According to DFT (PBE), the (11-20) surface of rhombohedral Bi (space group R-3m) (11.5 Å film) (remark: doubtful) has a density of states within about 0.2 eV of the Fermi level of 0.124 states/eV per atom.

According to PET-OMAD-S+D3(BJ) (machine-learned potential), a neutral Te interstitial in BiSbSeTe2 (space group R3m) (35-atom cell, from the pure elements) has a formation energy of 2.1 eV.

At the DFT (PBE) level, the (110) surface of tetragonal InGaSe$_2$ (indium gallium selenide) (space group P4/mmm) (11.3 Å thin film) (remark: doubtful: it includes the strain energy of another functional's geometry) shows a surface energy of 0.1 J/m2.

According to vdW-DF2, the (010) surface of monoclinic TaVO$_5$ (tantalum vanadium oxide) (space group P2$_1$/m) (9.3 Å thin film) has an ionization energy of 6.6 eV.

According to r²SCAN+rVV10, a neutral Li vacancy in Li2O (space group Fm-3m) (48-atom cell) has a net spin moment of the cell of 0.970 μB and a largest spin moment on one atom of 0.084 μB.

At the HSE06@PBE level, the (11$\bar{2}$0) wurtzite AlSb surface (4.4 Å thin film) shows an ionization energy of 5.7 eV. In the lab, AlSb (phase not stated) shows an ionisation energy of 5.22 eV (photothreshold).

At the r²SCAN+rVV10 level, I at the S position in hexagonal MoTaS$_2$Se$_2$ (space group P$\bar{6}$m2) (on 1 of 8 sublattice sites) (remark: doubtful: it includes the strain energy of another functional's geometry) shows a substitution energy of 0.5 eV.

At the DFT (PBEsol) level, the (001) surface of orthorhombic CoNi$_2$Si$_6$ (cobalt nickel silicide) (space group Immm) (5.7 Å thin film) shows a density of states within about 0.2 eV of the Fermi level of 0.518 states/eV per atom.

According to PBE0@PBE, the (110) tetragonal HfSiO$_4$ surface (space group I4$_1$/amd) (11.7 Å thin film) has a theoretical band gap of 7.0 eV. Experiment gives bulk HfSiO4 (amorphous) a band gap of 6.0 eV.

At the HSE06@PBE level, a free-standing 2D crystal of rhombohedral WSSe (space group R3m) (thickness of 2 layers) (remark: doubtful) shows an ionization energy of 5.9 eV.

According to PBE+D3(BJ), Tl2O (space group R-3m) has a lattice constant a of 3.575 Å, a lattice constant c of 37.49 Å, a density of 10.20 g/cm³, a mean distance to the nearest neighbour of 2.556 Å and a mean spacing of the layers of 6.249 Å. Experiment gives Tl2O (R-3m) a = 3.516, c = 37.84 Å (anti-CdI2 polytype, rhombohedral) and a density of 10.36 g/cm³ (rhombohedral).

At the DFT (PBE) level, the (110) tetragonal intermetallic MnCo$_2$Pd surface (space group P4mm) (7.8 Å thin film) shows a mean distance to the nearest neighbour of 2.449 Å, a distance between the film's outermost nuclei of 6.195 Å and a shortest distance between two atoms of 2.285 Å.